Computed values

- Sc2AgAl2 [P4/mbm, no. 127], neutral silver vacancy (V_Ag), 30-atom cell: DFT-LDA density of states within about 0.4 eV of the Fermi level 0.752 states/eV per atom
- Pb4Cd2Se3Te3 [Cm, no. 8], neutral tellurium vacancy (V_Te) (site 3 of 3), 36-atom cell, from the pure elements: HSE06 hybrid DFT (remark: doubtful: it includes the strain energy of another functional's geometry) defect formation energy 2.06 eV
- Ba2Au3Sn4As [P-4m2, no. 115]: SG4 density of states within about 0.4 eV of the Fermi level 0.404 states/eV per atom
- Zn3Al2Sn3N8 [Pm, no. 6], neutral nitrogen vacancy (V_N) (site 3 of 8), 32-atom cell: DFT (PBEsol) density of states within about 0.4 eV of the Fermi level 0.145 states/eV per atom
- In2GaN3 [C222_1, no. 20]: HSE06 hybrid DFT computed widest gap near the Fermi level 1.122 eV, computed gap between filled and empty levels 1.122 eV
- MgRh2Al [P4/mmm, no. 123]: DFT (PBEsol) elastic Debye temperature 481.6 K
- RbK2H2F [I4/mmm]: PET-MAD-S 1.6+D3(BJ) (machine-learned potential) lowest optical phonon at the zone centre (negative if imaginary) 62.82 cm⁻¹
- LaAuO3 [P2_1/m, no. 11], neutral copper in an interstitial position (Cu_i), 30-atom cell: r2SCAN meta-GGA net spin moment of the cell 1 μB, largest spin moment on one atom 0.416 μB
- WSnS2Se2 [P-6m2, no. 187]: rVV10 density of states within about 0.4 eV of the Fermi level 0.373 states/eV per atom
- V-phase Sc2AlSi2: rSCAN (remark: doubtful: it includes the strain energy of another functional's geometry) energy of formation -0.78 eV per atom
- ε-indium(II) selenide [P-6m2, no. 187], zinc dopant on an indium site (Zn_In) (site 2 of 2), 1 in 16: r2SCAN+D3(BJ) (remark: doubtful: the moment doesn't fit the electron count, so bands are partly filled on this k-mesh) net spin moment of the cell 0.556 μB, largest spin moment on one atom 0.039 μB
- HfTaNbC3 [P3m1, no. 156], neutral tantalum vacancy (V_Ta) (site 1 of 2), 48-atom cell: optPBE-vdW density of states within about 0.4 eV of the Fermi level 0.384 states/eV per atom
- Hf2Se3 [C2/c, no. 15], (010)-oriented surface, 22.3 Å film: PET-OMat-S (machine-learned potential) surface energy 0.52 J/m²
- Pd7Cu5, (100) slab, about 7 Å thick ({10-10} on the underlying hexagonal axes), with Zn for the outermost Cu: DFT (PBEsol) mean distance to the nearest neighbour 2.549 Å, height between the outermost atoms 5.633 Å, distance from a replaced site to the nearest atom of the rest of the film 2.540 Å
- WMoRh2Co4 [Amm2, no. 38]: DFT (PBEsol) density of states within about 0.4 eV of the Fermi level 0.829 states/eV per atom, spin polarisation near the Fermi level -2.20 %, largest spin moment on one atom 0.517 μB
- Co2CuSn4 [R-3m, no. 166], (10-11)-oriented surface, 7.0 Å film: r2SCAN meta-GGA density of states within about 0.2 eV of the Fermi level 0.693 states/eV per atom
- ScTi3Co16Au4 [P-43m]: SevenNet-0 (machine-learned potential) volume 13.1 Å³ per atom
- Ta2VO6 [P42/mnm], Bi substituting for V, 1 in 4: r2SCAN+rVV10 (remark: not the ground state; doubtful: the moment doesn't fit the electron count, so bands are partly filled on this k-mesh) net spin moment of the cell 8.63 μB, largest spin moment on one atom 2.238 μB
- YZrB4 [P6/mmm], (11-20) surface, 6.4 Å film: HSEsol computed band gap 0.00 eV
- Ca3Ag3As2Sb [P-62m, no. 189], (10-10)-oriented surface, 18.7 Å film: DFT-LDA work function 2.46 eV
- RbAgF2 [R-3m, no. 166], (10-10)-oriented surface, 5.9 Å film: r2SCAN meta-GGA computed band gap 1.90 eV
- Nb3MoN4 [P-6m2, no. 187], neutral nitrogen vacancy (V_N) (next to 3 Mo and 3 Nb), 32-atom cell: r2SCAN meta-GGA mean outward shift of the defect site's first shell of neighbours -0.031 Å, largest shift of a host atom 0.087 Å
- Ag2CdSiSSe3 [Cm, no. 8], (010)-oriented surface, 12.2 Å film: DFT-LDA electron affinity 4.89 eV
- Sc5BiTe4 [Immm, no. 71]: HSE06 hybrid DFT (remark: doubtful: it includes the strain energy of another functional's geometry) energy of formation -1.17 eV per atom